GaNi6Fe (P4/mmm, no. 123) by PBEsol+DMFT → largest lasting moment of a d shell in the paramagnet 2.479 μB, largest instantaneous moment of a d shell 2.726 μB
Zn2Sr3Ba (P4mm, no. 99) by HSEsol → density of states within about 0.4 eV of the Fermi level 0.761 states/eV per atom
Sc2Se3 (Fddd) by HSE06 → calculated widest gap near the Fermi level 1.477 eV, calculated gap between filled and empty levels 1.477 eV [experimental value: band gap 2.13 eV]
Mg5STe4 (I-4m2, no. 119) by r2SCAN → hole mass (harmonic mean over directions) 0.530 m_e